First-principles data

Crystal, Space group, Case, Theory, Result, experiment
Tl₂HgSiTe₄, No. 121, -, r²SCAN+rVV10, volume per atom 31.4 Å³ per atom, -
Ca3SbBO3, P63/mmc, -, DFT (r2SCAN), calculated density 3.43 g cm⁻³; ΔE vs. competing phases -42 meV atom⁻¹; cohesive energy of the solid 5.54 eV/atom, -
Cu₂SiTe₃, No. 9, -, r²SCAN+rVV10, shear modulus 29 GPa; Young's modulus 75 GPa, -
Sr₄Ni₃O₉, No. 150, -, DFT (r2SCAN), E_f -2.13 eV/atom, -
In₄Sn₃O₁₂, No. 2, -, r²SCAN+rVV10, shear modulus 70 GPa; Young's modulus 188 GPa, -
Cu2Sb-type MnAlGe, P4/nmm, -, PBEsol+DMFT at 600 K with a fixed double counting, share of the density of states projected onto magnetic ions at the poorer gap edge in dynamical mean-field theory (0 if there is no gap or a wide band sets it) 0.00 %; average long-lived magnetic moment of the Mn atoms from DMFT 2.15 μB, -
ordered InTe₀.₅Se₀.₅, No. 187, -, "HSE06, with r²SCAN's spin-orbit correction", calculated absorber band gap in the cell 0.61 eV, -
La₃Mn₄Sn₄, No. 71, "u: 6.0, double counting: following, bands: r2scan, kelvin: 600", "r²SCAN+DMFT at 600 K with U = 6 eV, paramagnetic", DMFT spectral gap in the paramagnetic state 0.0 eV; maximum single-axis long-lived local moment of the paramagnetic phase from DMFT 4.49 μB; largest instantaneous local magnetic moment along one axis from DMFT 4.56 μB, -
CaLaPt8B2, P6/mmm, -, DFT (r2SCAN), E_f -0.85 eV/atom, -
beta-Ti₃Au, -, -, DFT (r2SCAN), maximum atomic magnetic moment μ_max 0.28 μB; magnetization 0.00 T; spin polarization ratio at the Fermi energy (absolute value) 0.00 %; E(lowest non-FM order) − E(FM) -4 meV per magnetic atom, -
Zn₂CrN₃(110) surface, No. 36, -, DFT (r2SCAN), surface formation energy 1.59 J m-2, -
ScTi₂N₂, No. 71, -, "r²SCAN+DMFT at 600 K, paramagnetic", mass renormalisation factor within DMFT 1.13; instantaneous local moment (DFT+DMFT) 1.472 μB; DMFT spectral gap in the paramagnetic state 0.0 eV, -
K₃BAs₂, No. 15, -, diffusion Monte Carlo on cohesion (with LDA's fixed nodes), diffusion Monte Carlo cohesive energy 2.93 eV/atom, -
SrZnSnSe₄(100) surface, No. 40, -, r²SCAN+rVV10, surface formation energy 0.53 J m-2, -
MnFe₂Co₃, No. 164, -, DFT (r2SCAN), maximum atomic magnetic moment μ_max 3.26 μB; magnetization 2.36 T; spin polarization ratio at the Fermi energy (absolute value) 78 %; E(lowest non-FM order) − E(FM) 210 meV per magnetic atom, -
ordered Mg₀.₈Zn₀.₂Se, No. 160, -, "HSE06, with r²SCAN's spin-orbit correction", calculated absorber band gap in the cell 3.05 eV, -
NaCu2NbS4, Ama2, -, r²SCANh, calculated band-gap energy 2.61 eV, -
HoNiAl₂, No. 63, -, DFT (r2SCAN), shear modulus 64.9 GPa; Young's modulus 160 GPa, -
chalcopyrite-type CuPN₂, -, -, hybrid DFT (HSE06), calculated band-gap energy 3.29 eV, -
CsCuCoF6, C2/c, -, DFT (r2SCAN), net magnetic moment μ 0.00 Bohr magnetons per atom, -
titanium carbosilicide (Ti₃SiC₂), No. 194, (101̄0)-oriented surface, DFT (r2SCAN), WF 4.01 eV, Ti3SiC2 (P63/mmc): work function = 5.07 eV
BaLa₃MgAlO₈, No. 26, -, hybrid DFT (HSE06), net magnetic moment μ 0.00 Bohr magnetons per atom, -
pyrochlore-type scandium pyrosilicate, -, -, hybrid DFT (HSE06), calculated band-gap energy 5.71 eV, -
rutile nickelous fluoride, No. 136, -, r²SCAN+U, calculated density 4.81 g cm⁻³; ΔE vs. competing phases -665 meV atom⁻¹, density = 4.7 g/cm³ (tetragonal)
V2OsC, P63/mmc, (10-11) surface, DFT (r2SCAN), surface formation energy 2.91 J m-2, -
FeAl₂Si₂, No. 12, -, DFT (r2SCAN), net magnetic moment μ 0.00 Bohr magnetons per atom, -
La₃BeCrS₇, No. 173, -, the calculation of canting by spin-orbit coupling (symmetry alone), canting angle 0.00 °; weak ferromagnetic moment per magnetic atom 0.000 μB; spontaneous weak-ferromagnetic magnetisation μ_0M 0 mT, -
strontium metavanadate (SrV₂O₆), No. 60, -, hybrid DFT (HSE06), calculated minimum direct band gap 3.62 eV; calculated density 4.26 g cm⁻³; ΔE vs. competing phases 56 meV atom⁻¹, -
Hf2Ta2Al3, P6/mmm, -, DFT (r2SCAN), E_f -0.41 eV/atom, -
Ti5Fe4Sb4, R3m, -, DFT (r2SCAN), incompressibility 105 GPa, -
calcium tetraboride (CaB₄), No. 127, (201)-oriented surface, DFT (r2SCAN), surface formation energy 1.84 J m-2, -
BaTiN₂, No. 129, -, AFQMC on the volume (with the RPA's size correction), bulk modulus K calculated with AFQMC 98.7 GPa; V0 (AFQMC) 15.91 Å³ per atom; AFQMC volume correction -0.3 %, -